Computed values

We ran DFT-LDA on SnMgSSe (R3m) and found that its lattice parameter a is 3.924 Å and its c-axis lattice parameter is 19.50 Å.
When a substitutional Zn impurity at the Si site (next to 6 Si, 2 Ta, 1 Ti and 3 W) in TaW2TiSi4 (Pmm2) (25% Zn doping) is calculated with GGA-PBE, the lattice parameter a is 2.926 Å, the unit-cell parameter b is 8.271 Å, the c-axis lattice parameter is 5.077 Å, the average bond length at the dopant site (12 nearest neighbors) is 2.834 Å and the atomic volume change ΔΩ/Ω_0 is 0.690 %.